First-principles data

compound	space group	system	theory	remark	result	expt.
NaGdSe$_2$	#166	-	r2SCAN meta-GGA	without LO-TO splitting	highest phonon wavenumber at q = 0 (without LO–TO splitting) 186 1/cm	-
beta-carborundum	-	applied [110]–[001] shear of +0.75%	HSE06 hybrid DFT	-	calculated smallest direct gap 5.798 eV	unstrained SiC (3C, F-43m): smallest direct gap = 6.0 eV (298 K)
MgY$_2$HfO$_6$	#146	-	GGA-PBEsol	-	average volume per atom 12.6 A^3/atom	-
LaTiCu$_2$Ga	#119	with the lattice vectors of LaTiIr$_2$Ga	r2SCAN meta-GGA	-	bulk resistivity × MFP, c direction 24.47 10⁻¹⁶ Ω m²	-
Ag2ScAlO4	P-6m2	2 + 2 superlattice	BEEF-vdW	-	average volume per atom 13.0 A^3/atom	-
Sn$_6$SiO$_8$	#216	under 10 GPa	r2SCAN meta-GGA	-	lowest optical phonon frequency at Γ (imaginary shown as negative) -103.5 1/cm	-
CaIn2O4	Fd-3m	-	SevenNet-l3i5+D3(BJ) (machine-learned potential)	without LO-TO splitting	highest phonon wavenumber at q = 0 (without LO–TO splitting) 576 1/cm	-
HgTl$_2$SnBr$_4$	#12	-	GGA-PBEsol	-	average volume per atom 31.7 A^3/atom	-
Gd2S3-type yttrium(III) oxide	-	-	B3LYP+SOC	-	calculated bandgap energy 4.70 eV	Y2O3 (Ia-3): band gap = 5.6 eV (approximate)
Hf$_3$NbC$_4$	#221	-	GGA-PBEsol	without LO-TO splitting	highest phonon wavenumber at q = 0 (without LO–TO splitting) 593 1/cm	-
ZnGa$_2$GeN$_4$	#25	-	GGA-PBEsol	without LO-TO splitting	highest phonon wavenumber at q = 0 (without LO–TO splitting) 748 1/cm	-
Pb$_2$In$_2$STe$_4$	#164	-	DFT-LDA	-	bulk modulus B$_0$ 38 GPa	-
CdHg2ZnS4	Cm	-0.5% uniaxial strain along [100]	r2SCAN meta-GGA	without LO-TO splitting	highest phonon wavenumber at q = 0 (without LO–TO splitting) 314 1/cm	-
GaAl$_2$BP$_4$	#160	under biaxial strain of +2.4% in the (0001) plane	r2SCAN meta-GGA	without LO-TO splitting	highest phonon wavenumber at q = 0 (without LO–TO splitting) 725 1/cm	-
V3W5	Im-3m	-	HSE06 hybrid DFT	-	density of states N(E) averaged over approximately E$_F$ ± 0.2 eV 0.377 states/eV per atom	-
zinc-blende cadmium(II) sulfide	-	uniaxial ε_[001] = +2%, ε$_⊥$ = 0	GGA-PBEsol	-	strain energy E$_s$ 2.263 meV atom⁻¹; longitudinal stress in uniaxial tension (+) or compression (−) 1.458 GPa	-